We ran r²SCAN on a substitutional gallium impurity at the gold site (Ga_{Au}) (4-fold site) in Ba2PdAu3Zn4 (space group P-4m2) (1 in 12) and found that its lattice constant a is 4.619 Å, its lattice constant c is 10.38 Å, its mean distance from the doped site to its 4 nearest neighbours is 2.547 Å and its change in volume per atom is -0.251 %. We ran r²SCAN on Ba substituting for Sr (20-fold site) in SrCu3 (space group C2/m) (1 in 9) and found that its lattice constant a is 9.331 Å, its lattice constant b is 5.387 Å, its lattice constant c is 8.952 Å, its mean distance from the doped site to its 20 nearest neighbours is 3.325 Å and its change in volume per atom is 1.198 %.